Calculated properties

1. F at the Σ3 (111)[1-10] symmetric tilt grain boundary in bcc Mo, interstitial, 5.82 solute atoms per nm²: PBEsol + Landauer transport (remark: the same calculation in r2SCAN missed its lab check on pure metals' clean boundaries; may not be converged) specific resistance added to the clean boundary's 0.214 fΩ m², specific resistance 0.985 fΩ m², mean electron reflection probability 55.2 %, Landauer conductance per area 0.5602 ×10¹⁵ S/m²
2. a-Ta2O5 with an OH site density of 4.7 sites/nm², reaction Hf(OiPr)4 → Hf(OiPr)3* + OiPr* (Hf(OiPr)4 = tetraisopropoxohafnium), 1.27 nm² surface unit cell: r²SCAN+rVV10 (remark: not checked against measurements; one patch of a glass that a learned potential made; the slab has a lower form) reaction energy (from the separated reactants to the adsorbed products) -3.16 eV
3. HF adsorbed on the clean NiSi(010) surface, indexed in the Pnma setting with b shortest, coverage 0.89 per nm², reacted: split into F (on Si) and H (on Si), 1 F-H bond opened: vdW-DF2 (remark: not checked against measurements; the thin slab distorts; the surface is metastable, as it has a lower form; other products may be lower) reactive adsorption energy from the gas (negative if exothermic) -2.15 eV
4. H/Ru(0001) (θ = 1 ML, fcc hollows), reaction aniline → C6H6N* + H* (by C-H scission), 1.01 nm² surface unit cell: RPBE//r²SCAN+rVV10 (remark: not checked against measurements) reaction energy (from the separated reactants to the adsorbed products, with the surface annealed) 2.27 eV